Q: What does r2SCAN+rVV10 give for an isolated slab with 8 metal-atom layers built from bulk antipolar Pbca HfO2 in the (011) orientation (reference cell for hkl: 10.0 × 5.2 × 5.0 Å, adsorbate loading per face: 6 H2O per 72 Å²) (remark: not checked against measurements)?
A: The spacing between cation layers 1 and 2 (counted from the surface, mean of both faces) is 1.740 Å, the spacing between cation layers 2 and 3 (counted from the surface, mean of both faces) is 1.840 Å, the spacing between cation layers 3 and 4 (counted from the surface, mean of both faces) is 1.800 Å and the spacing between cation layers 4 and 5 (counted from the surface, mean of both faces) is 1.824 Å.